When one Hf atom on free-standing monolayer 1T-HfS2 with two S vacancies, one in each face and as close as they can be (where it lands, in a periodic sheet of 46 atoms) is calculated with r2SCAN+rVV10, the HOMO energy relative to the vacuum level on the atom's side is -4.64 eV and the absolute LUMO level on the vacuum scale, atom side is -4.25 eV.
We ran HSE06+rVV10 on r2SCAN+rVV10 geometries on one Nb atom on free-standing monolayer InSe with one Se vacancy in the upper face (where it lands from above, in a periodic sheet of 63 atoms) and found that its HOMO energy relative to the vacuum level on the atom's side is -5.51 eV and its absolute LUMO level on the vacuum scale, atom side is -4.01 eV.
When lone Mg adatom on a suspended 1T-PtSe₂ sheet, one layer thick, with a single Pt vacancy (adatom arriving from the upper side, at its relaxed position, 47-atom periodic layer) is calculated with HSE06+rVV10 on r2SCAN+rVV10 geometries (remark: the spin state depends on the k-mesh), the HOMO energy relative to the vacuum level on the atom's side is -4.78 eV and the absolute LUMO level on the vacuum scale, atom side is -4.14 eV.
We ran HSE06+rVV10 on r2SCAN+rVV10 geometries on Nb/1T-HfS₂ monolayer with one upper-face S monovacancy (one Nb atom, no substrate) (adatom arriving from the upper side, at its relaxed position, 47-atom periodic layer) and found that its HOMO energy relative to the vacuum level on the atom's side is -5.38 eV and its absolute LUMO level on the vacuum scale, atom side is -4.53 eV.
We ran HSE06+rVV10 on r2SCAN+rVV10 geometries on an Cr adatom on monolayer 1H-MoS₂ (free-standing, one S vacancy in the upper face) under 6% biaxial tension (adatom arriving from the upper side, at its relaxed position, 80-atom periodic layer) and found that its HOMO energy relative to the vacuum level on the atom's side is -5.93 eV and its absolute LUMO level on the vacuum scale, atom side is -5.56 eV.
We ran r2SCAN+rVV10 on one Y atom on free-standing monolayer 1H-MoTe2 with one Te vacancy in the upper face (where it lands from above, in a periodic sheet of 62 atoms) and found that its HOMO energy relative to the vacuum level on the atom's side is -4.47 eV and its absolute LUMO level on the vacuum scale, atom side is -3.94 eV.